First-principles data

Within HSE06 hybrid DFT, the Zr_Hf defect (10-fold site) in Ga2PtHf2 in C2/m (1-in-12 replacement) is found to have a substitutional energy of -0.23 eV.
Within HSE06 hybrid DFT, the Re_Fe defect in FeK2C4O4 in Fddd (1-in-4 replacement) (remark: doubtful: it includes the strain energy of another functional's geometry) is found to have a substitutional energy of 0.50 eV.
Within MACE-MPA-0 (machine-learned potential), the Y_Nb defect in Au2Nb in P6/mmm (1-in-9 replacement) is found to have a substitutional energy of -1.39 eV.
Within HSE06 hybrid DFT, As substituting for Ge in Au3Cu2Ge in P4/mmm (1 in 4) (remark: doubtful: it relaxed to a cell whose proportions differ from the given one's by over 8%) is found to have a substitutional energy of 0.09 eV.
Within r2SCAN meta-GGA, the Ag_Sr defect in WCa2SrN4 in Pmn21 (1-in-4 replacement) is found to have a substitutional energy of 4.95 eV.
The In_Si defect in epsilon-FeSi (1-in-16 replacement) was studied in PET-OMat-S (machine-learned potential), where its substitutional energy equals 3.26 eV.
The Au_Zn defect (site 1 of 2) in ordered Cd0.4Zn0.6Se in I-4m2 (1-in-9 replacement) was studied in MS-PBEl (remark: doubtful: it includes the strain energy of another functional's geometry), where its substitutional energy equals 2.24 eV.
Within r2SCAN meta-GGA, Cu substituting for Zn (site 2 of 2) in Pd12Zn3Bi in P4/mmm (1 in 6) is found to have a substitutional energy of 1.09 eV.